Calculated properties

Formula  Space group  System  Method  Remark  Result
cubic yttrium oxide  -  nitrogen–vacancy defect pair (N_O–V_O), global-minimum configuration found for each charge state  DD-r²SCAN  its two charges lie on unlike sites or axes; not checked against measurements  (0/+1) donor level above the valence band 4.15 eV; ∂(ε(+1/0) − E_VBM)/∂P -3 meV/GPa; d[E_C − ε(+1/0)]/dP 32 meV/GPa
rhombohedral barium titanate  R3m, no. 160  arsenic-on-oxygen substitution (As_O)  r²SCAN with HSE06 band edges  the host's gap is unsure; this method missed its lab check  (0/+3) transition level above the valence band 2.52 eV; (0/+3) transition level below the conduction band 1.44 eV; (-1/0) acceptor level above the valence band 2.72 eV; (-1/0) acceptor level below the conduction band 1.24 eV
gallium nitride  -  tungsten-on-gallium substitution (W_Ga)  r²SCAN with HSE06 band edges  spin-orbit coupling matters here, and is left out; less sure for a partly filled d or f shell; the host's gap may be too narrow  (+1/+2) double donor level above the valence band 1.93 eV; (+1/+2) double donor level below the conduction band 1.28 eV
bixbyite In2O3  Ia-3  Al on In's site next to N on O's site, in its lowest form at each charge  DD-r²SCAN  not checked against measurements  (+1/+2) double donor level above the valence band 2.34 eV; ∂(ε(+2/+1) − E_VBM)/∂P -41 meV/GPa; d[E_C − ε(+2/+1)]/dP 77 meV/GPa